When near-surface diffusion of atomic C into the Rh(110) slab (1.6 C atoms/nm², from its most stable site on the surface to that up to 2.15 Å deep) is calculated with r²SCAN+rVV10 + harmonic transition-state theory on rescaled rev-vdW-DF2 geometries and vibrations, the log₁₀[k(200 °C)/s⁻¹] is 3.5, the log₁₀[k(300 °C)/s⁻¹] is 5.1 and the log₁₀[k(400 °C)/s⁻¹] is 6.3.